Calculated properties

When the reaction Al* + 3 F* + HCl(g) → Al vacancy + AlF2Cl(g) + HF(g) at a top Al atom (originally bonded to 5 F) on α-AlF3(11-20) (1.39 nm² cell) is calculated with ωB97M-V//r2SCAN+rVV10 (remark: r2SCAN+rVV10 missed its lab check on which materials etch), the overall ΔE per removed atom is 4.27 eV. When the reaction Al* + 3 F* + C2H6(g) → Al vacancy + AlF2(C2H5)(g) + HF(g) at a top Al atom (originally bonded to 4 F and 2 O) on AlOF in the amorphous phase (restructured surface, 1.39 nm² supercell) is calculated with r2SCAN+rVV10 (remark: this method missed its lab check on which materials etch; one site of one small amorphous model), the overall ΔE per removed atom is 7.45 eV. When the reaction Zr* + 4 F* + SiI4(g) → Zr vacancy + ZrF3I(g) + SiFI3(g) at a top Zr atom (originally bonded to 6 F) on β-phase ZrF4(-111) (1.80 nm² slab cell) is calculated with RPBE//r2SCAN+rVV10 (remark: r2SCAN+rVV10 missed its lab check on which materials etch), the overall ΔE per removed atom is 0.40 eV. When the etch reaction 1/2 Al2O3(s) + 3 CH3COOH(g) → Al(CH3COO)3(g) + 1.5 H2O(g) of Al2O3(s) (space group R-3c) is calculated with RPBE//r2SCAN+rVV10 (remark: only r2SCAN+rVV10 has a lab check's verdict), the overall ΔE per removed atom is 0.02 eV.